Q: What does r²SCAN with semicore states give for a Ga atom (bonded to 4 O at 1.83 to 1.86 Å) in amorphous InGaZnO4 generated with a cooling rate of 3 K/ps (quenched sample no. 5, free of defects) (remark: such values missed their lab check; a learned potential made the glass; the sign means little, as η is near 1)?
A: The quadrupole coupling C_Q of ⁷¹Ga is 11.5 MHz.